## HfF4(100) with one added HfF4 unit, reaction Hf* + 4 F* + 2 pyridine(g) → HfF4(py)2(g) (py = pyridine) at the added Hf atom (originally bonded to 6 F), 1.52 nm² surface cell
ωB97M-V//r²SCAN+rVV10 results
remark: not checked against measurements
overall energy of reaction per atom etched: -0.12 eV

## bulk ZnF2 (P42/mnm), etch reaction ZnF2(s) + 2 HNMe2(g) → Zn(NMe2)2(g) + 2 HF(g)
r²SCAN+rVV10 results
overall energy of reaction per atom etched: 4.09 eV

## AlF3 (bulk) (R-3c), etch reaction AlF3(s) + 3 HNMe2(g) → Al(NMe2)3(g) + 3 HF(g)
RPBE//r²SCAN+rVV10 results
remark: only r2SCAN+rVV10 has a lab check's verdict
overall energy of reaction per atom etched: 5.20 eV

## a-HfO2 with an areal fluorine density of 6.7×10¹⁴ cm⁻², reaction Hf* + 4 F* + 2 pyridine(g) → Hf vacancy + HfF4(py)2(g) (py = pyridine) at a top Hf atom (originally bonded to 5 F and 1 O), 1.19 nm² surface cell
ωB97M-V//r²SCAN+rVV10 results
remark: not checked against measurements; one patch of a glass that a learned potential made; the surface is metastable, as it has a lower form
overall energy of reaction per atom etched: 2.20 eV

## Sc2O3 (bulk) (Ia-3), etch reaction 1/2 Sc2O3(s) + 3 Hacac(g) → Sc(acac)3(g) + 1.5 H2O(g)
RPBE//r²SCAN+rVV10 results
remark: only r2SCAN+rVV10 has a lab check's verdict
overall energy of reaction per atom etched: -0.45 eV

## fluorinated α-Al2O3(0001), with 10.2 F per nm², reaction Al* + 3 F* + 3 SiCl4(g) → Al vacancy + AlCl3(g) + 3 SiFCl3(g) at a top Al atom (originally bonded to 3 F and 3 O), in a rebuilt form of the surface, 1.37 nm² cell
HSE06-D3(BJ)//r²SCAN+rVV10 results
remark: r2SCAN+rVV10 missed its lab check on which materials etch; the starting site has a lower form; the surface has many rebuilt forms, and lower ones may exist
overall energy of reaction per atom etched: 3.70 eV

## GaF3(01-12) with one added GaF3 unit, reaction Ga* + 3 F* + 2 HCl(g) → GaFCl2(g) + 2 HF(g) at the added Ga atom (originally bonded to 6 F), 2.01 nm² surface cell
ωB97M-V//r²SCAN+rVV10 results
remark: r2SCAN+rVV10 missed its lab check on which materials etch
overall energy of reaction per atom etched: 1.98 eV

## LaF3 (bulk) (P-3c1), etch reaction LaF3(s) + 3 HI(g) → LaI3(g) + 3 HF(g)
r²SCAN+rVV10 results
overall energy of reaction per atom etched: 4.79 eV

## In2O3(111) (bixbyite, Ia-3, fluorinated surface, 3.4 F/nm²), reaction In* + 3 F* + 2 NH3(g) → In vacancy + InF3(NH3)2(g) at a top In atom (originally bonded to 3 O and 3 F), 1.78 nm² surface cell
HSE06-D3(BJ)//r²SCAN+rVV10 results
remark: not checked against measurements
overall energy of reaction per atom etched: 3.57 eV

## amorphous HfF4, reaction Hf* + 4 F* + 2 SiH4(g) → Hf vacancy + HfH2F2(g) + 2 SiH3F(g) at a top Hf atom (originally bonded to 6 F), 1.39 nm² surface cell
rev-vdW-DF2//r²SCAN+rVV10 results
remark: r2SCAN+rVV10 missed its lab check on which materials etch; one site of one small amorphous model
overall energy of reaction per atom etched: 4.40 eV

## fluorinated wurtzite ZnO(10-10) with 11.9 F/nm², reaction Zn* + 2 F* + 2 pyridine(g) → Zn vacancy + ZnF2(py)2(g) (py = pyridine) at a top Zn atom (originally bonded to 4 F and 1 O), 1.34 nm² surface cell
ωB97M-V//r²SCAN+rVV10 results
remark: not checked against measurements; the surface is metastable, as it has a lower form
overall energy of reaction per atom etched: 0.59 eV

## (-111) face of β-ZrF4, reaction Zr* + 4 F* + CO(g) → Zr vacancy + ZrF4(CO)(g) at a top Zr atom (originally bonded to 6 F), 1.80 nm² surface cell
RPBE//r²SCAN+rVV10 results
remark: not checked against measurements
overall energy of reaction per atom etched: 0.42 eV

## CoCl2 (bulk) (R-3m), etch reaction CoCl2(s) + 2 Hacac(g) → Co(acac)2(g) + 2 HCl(g)
rev-vdW-DF2//r²SCAN+rVV10 results
remark: only r2SCAN+rVV10 has a lab check's verdict; another spin state is close in energy
overall energy of reaction per atom etched: 1.54 eV

## NiCl2(10-14) with one added NiCl2 unit, reaction Ni* + 2 Cl* + PMe3(g) → NiCl2(PMe3)(g) at the added Ni atom (originally bonded to 4 Cl), 1.44 nm² cell
RPBE//r²SCAN+rVV10 results
remark: not checked against measurements; a structure isn't fully relaxed; another spin state is close in energy; its electronic state is in doubt
overall energy of reaction per atom etched: -1.15 eV

## fivefold-coordinated site on ScF3(100), reaction Sc* + 3 F* + SiCl4(g) → Sc vacancy + ScF2Cl(g) + SiFCl3(g) at a top Sc atom (originally bonded to 5 F), 1.62 nm² surface cell
r²SCAN+rVV10 results
remark: this method missed its lab check on which materials etch; the vacancy's form may be peculiar to r2SCAN+rVV10
overall energy of reaction per atom etched: 4.97 eV

## fluorinated (-111) surface of monoclinic HfO2 with 18.3 F atoms per nm², reaction Hf* + 4 F* + 2 SiBr4(g) → Hf vacancy + HfF2Br2(g) + 2 SiFBr3(g) at a top Hf atom (originally bonded to already come out onto the surface, 6.3 Å from its site, and has 6 F), rebuilt surface structure, A_cell = 1.31 nm²
RPBE//r²SCAN+rVV10 results
remark: r2SCAN+rVV10 missed its lab check on which materials etch; the surface has many rebuilt forms, and lower ones may exist; the surface is metastable, as it has a lower form
overall energy of reaction per atom etched: 0.57 eV